DFT results

We ran HSE06 hybrid DFT on rhombohedral Sn2HgZnS4 (space group R3m, rhombohedral) and found that its mass density is 4.629 g cm⁻³, its mean NN distance is 2.536 Å, its unit-cell edge length a is 3.985 Å, its unit-cell parameter c is 49.44 Å and its average distance from the Sn site to its 4 nearest neighbors is 2.887 Å.
We ran r2SCAN meta-GGA on orthorhombic TaNbFe (space group Fmmm, orthorhombic) and found that its mass density is 11.77 g cm⁻³, its mean NN distance is 2.584 Å, its unit-cell edge length a is 5.159 Å, its cell length b is 8.443 Å, its unit-cell parameter c is 8.545 Å and its average distance from the Fe site to its 10 nearest neighbors is 2.586 Å.
We ran HSE06 hybrid DFT on CrInO4 (space group P-3m1) and found that its mass density is 3.766 g cm⁻³, its mean NN distance is 1.774 Å, its unit-cell edge length a is 5.599 Å, its unit-cell parameter c is 7.498 Å and its average distance from the Cr site to its 4 nearest neighbors is 1.630 Å.
We ran r2SCAN meta-GGA on orthorhombic BaSrAu3Ge4As (space group Pmm2, orthorhombic) and found that its mass density is 8.744 g cm⁻³, its mean NN distance is 2.783 Å, its unit-cell edge length a is 4.670 Å, its cell length b is 4.686 Å, its unit-cell parameter c is 10.25 Å and its avg. 1NN shell distance (Ge site) is 2.654 Å.
We ran r2SCAN meta-GGA on orthorhombic SnSi2O6 (space group C222, orthorhombic) (C222 order with 33% unlike pairs) and found that its mass density is 3.151 g cm⁻³, its mean NN distance is 1.682 Å, its unit-cell edge length a is 5.149 Å, its cell length b is 9.116 Å and its unit-cell parameter c is 12.17 Å.
When monoclinic BaPd2As2 (space group C2/m, monoclinic) (at 3 GPa) is calculated with r2SCAN meta-GGA, the mass density is 8.087 g cm⁻³ and the mean NN distance is 2.725 Å.
We ran r2SCAN meta-GGA on rhombohedral BTl3Al3Sb7 (space group R3m, rhombohedral) and found that its mass density is 5.947 g cm⁻³, its mean NN distance is 2.671 Å, its unit-cell edge length a is 4.423 Å, its unit-cell parameter c is 76.99 Å and its average distance from the Tl site to its 4 nearest neighbors is 2.824 Å.
We ran r2SCAN meta-GGA on tetragonal TaRu2RhAl2 (space group P4mm, tetragonal) and found that its mass density is 10.48 g cm⁻³, its mean NN distance is 2.615 Å, its unit-cell edge length a is 3.085 Å, its unit-cell parameter c is 8.991 Å and its average distance from the Ta site to its 14 nearest neighbors is 2.852 Å.
When cubic K2ZrTaO6 (space group Fm-3m, cubic) (+2.25% biaxial strain in the (001) plane) is calculated with r2SCAN meta-GGA, the mass density is 5.235 g cm⁻³, the mean NN distance is 2.192 Å, the shortest center-to-vertex distance in the O coordination polyhedron is 1.976 Å, the d_max from O to its first coordination shell is 2.156 Å and the strain perpendicular to the (001) plane is -0.808 %.
When tetragonal Ti3Ga (space group I4/mmm, tetragonal) is calculated with DFT (PBEsol), the mass density is 5.611 g cm⁻³, the mean NN distance is 2.739 Å, the unit-cell edge length a is 3.874 Å, the unit-cell parameter c is 8.415 Å and the average distance from the Ti site to its 12 nearest neighbors is 2.819 Å.
When OsTeSe (space group P2/m) is calculated with r2SCAN meta-GGA, the mass density is 10.38 g cm⁻³, the mean NN distance is 2.543 Å, the unit-cell edge length a is 5.157 Å, the cell length b is 3.953 Å, the unit-cell parameter c is 6.235 Å and the conventional unit-cell parameter β is 93.31 °.
When orthorhombic Co6CuNi5 (space group Immm, orthorhombic) is calculated with r2SCAN meta-GGA, the mass density is 9.155 g cm⁻³, the mean NN distance is 2.423 Å, the unit-cell edge length a is 3.479 Å, the cell length b is 7.283 Å, the unit-cell parameter c is 10.17 Å and the average distance from the Cu site to its 12 nearest neighbors is 2.493 Å.
When triclinic C10H6F2AuI4N2 (space group P-1, triclinic) is calculated with r²SCAN+D3(BJ), the mass density is 3.490 g cm⁻³, the mean NN distance is 1.439 Å, the unit-cell edge length a is 6.399 Å, the cell length b is 8.585 Å, the unit-cell parameter c is 8.770 Å and the avg. 1NN shell distance (F site) is 2.193 Å.
We ran r2SCAN meta-GGA on 4H-ZnS (space group P6_3mc, hexagonal) (started as P63mc) and found that its mass density is 4.133 g cm⁻³, its mean NN distance is 2.333 Å, its unit-cell edge length a is 3.808 Å, its unit-cell parameter c is 12.47 Å and its minimum Zn–neighbor distance d_min is 2.333 Å. Experimentally, it has a = 3.81, c = 12.46 Å (4H). Experimentally, ZnS (phase not stated) has a density of 4100 kg/m³, or 4.1 g/cm³ (Ag-activated scintillator).
When tetragonal AgH4WNTe4 (space group I-4, tetragonal) is calculated with HSE06+D3, the mass density is 5.712 g cm⁻³, the mean NN distance is 1.872 Å, the unit-cell edge length a is 8.828 Å, the unit-cell parameter c is 6.119 Å and the avg. 1NN shell distance (Te site) is 2.539 Å.
We ran DFT (PBEsol) on orthorhombic BeHgZn3Se5 (space group Imm2, orthorhombic) and found that its mass density is 5.927 g cm⁻³, its mean NN distance is 2.410 Å, its unit-cell edge length a is 3.957 Å, its cell length b is 3.957 Å, its unit-cell parameter c is 28.65 Å and its average distance from the Se site to its 4 nearest neighbors is 2.447 Å.